rhombohedral Sr3Cr2O8 (space group R-3m) by HSE06+D3 → calculated bandgap 2.29 eV
Li2ZrF6 (space group P-31m) by HSE → calculated bandgap 9.15 eV
CaCuP2O7 (space group P21/c) by PBE0 → calculated bandgap 5.06 eV
tetragonal SrO2 (space group I4/mmm) by r²SCANh → calculated bandgap 4.33 eV